* Ti2CoIr2AgAl2 (P-4m2): r²SCAN d(log moment)/d(log volume) 0.81, bulk modulus 195 GPa